{"formula": "CH₂C(CH)OH(ads) on Ir(111)", "xc": "rev-vdW-DF2", "shortest bond from adsorbate C to surface Ir [Å]": 2.03, "longest C-H bond length within the adsorbate [Å]": 1.11, "longest C-C bond length within the adsorbate [Å]": 1.48, "C-O bond length within the adsorbate [Å]": 1.36, "O-H bond length within the adsorbate [Å]": 0.98}